First-principles data

formula & space group & case & theory & remark & result & measured \\
\hline
tetragonal AuCuSb (gold copper antimonide) & #129 & - & PET-OMat-S (machine-learned potential) & - & bulk modulus K 90 GPa & - \\
hexagonal YAlO₃ & - & +1.5% biaxial strain in the (11-20) plane & DFT (PBE) & - & length of lattice vector a 3.503 angstrom; unit-cell edge length c 11.64 angstrom; crystal density 4.467 g/cc; mean nearest-neighbour distance 1.956 angstrom; minimum first-shell distance around O 1.840 angstrom; distance from oxygen to the furthest atom in its first coordination sphere 2.042 angstrom & unstrained YAlO3 ((1,0)-type, P63/mmc): a = 3.68, c = 10.52 Å; unstrained YAlO3 (orthorhombic perovskite, Pnma): density 5.35 g/cm³ \\
KC & Immm & - & PBE+D3 & - & ΔE (vs. I41/acd phase) 1.740 meV atom⁻¹ & - \\
Sr2TiMnO6 & P4/mmm & at 8 GPa & DFT (PBEsol) & not the ground state & magnetic moment per atom 0.30 μ_B/atom & - \\
rhombohedral B₆Sb & #166 & - & PET-MAD-S 1.6+D3(BJ) (machine-learned potential) & - & bulk modulus K 179 GPa & - \\
trigonal CdHgSSe & #156 & - & DFT (PBEsol) & doubtful & Voigt–Reuss–Hill shear modulus 14.34 GPa; E_VRH 39.62 GPa; second-order elastic constant C11 75.17 GPa; second-order elastic constant C12 49.51 GPa; second-order elastic constant C13 40.71 GPa; second-order elastic constant C33 87.24 GPa & - \\
monoclinic Ag₂PNS₄ & #8 & +1.6% biaxial strain in the (001) plane & PBE+D3(BJ) & - & electronic DOS in a window of about ±0.2 eV centered on the Fermi energy 0.370 states/eV per atom; E_strain 0.414 meV atom⁻¹; half-trace of the in-plane stress tensor (compression negative) 0.263 GPa & - \\
RuCoCuAl3 & Amm2 & -1.2% uniaxial strain along [100] & DFT (PBE) & - & length of lattice vector a 2.970 angstrom; lattice parameter b 4.153 angstrom; unit-cell edge length c 12.53 angstrom; crystal density 6.542 g/cc; mean nearest-neighbour distance 2.520 angstrom; minimum first-shell distance around Cu 2.554 angstrom & - \\
Cu2Co3Ni3 & P4mm & - & DFT (PBE) & - & electronic DOS in a window of about ±0.2 eV centered on the Fermi energy 1.193 states/eV per atom; spin polarization around the Fermi energy -68.80 %; max. atomic spin moment m_s 1.778 μB & - \\
hexagonal Ta₂Nb₂CN₃ & #187 & - & SevenNet-l3i5 (machine-learned potential) & - & Voigt–Reuss–Hill shear modulus 119.7 GPa; E_VRH 319.6 GPa; second-order elastic constant C11 452.0 GPa; second-order elastic constant C12 213.2 GPa; second-order elastic constant C13 277.6 GPa; second-order elastic constant C33 477.4 GPa & - \\
rhombohedral RhPt intermetallic & #166 & +0.8% biaxial strain in the (0001) plane & DFT (PBEsol) & without LO-TO splitting & ω_max(Γ) 232 cm⁻¹ & - \\
rhombohedral Sc₂InGaO₆ (scandium indium gallium oxide) & #146 & +1.5% biaxial strain in the (0001) plane & r²SCAN+rVV10 & - & computed E_g 3.72 eV & - \\
ReMoS₄ (rhenium molybdenum sulfide) & - & freestanding sheet, +1.6% uniaxial strain in its plane, at right angles to a shortest lattice vector & r2SCAN meta-GGA & - & electronic DOS in a window of about ±0.2 eV centered on the Fermi energy 0.468 states/eV per atom & - \\
Ga6AlAs6Sb & Cm & at 1 GPa & DFT (PBEsol) & - & distance from aluminum to the furthest atom in its first coordination sphere 2.593 angstrom; relative volume variation -1.422 % & - \\
InGaSSe & P-6m2 & - & optB88-vdW & - & average electron effective mass 0.12 m_0 & - \\
Ba3Ti2SnO9 & Cmmm & - & PBEsol+U & - & volume 13.3 Å^3/atom & - \\